Computed values

compound	method	E − E_start [eV]
Si: the Si(001) surface with 1 Cl, 1 F and 2 H added, structure 48c0c8	PBEsol	0.03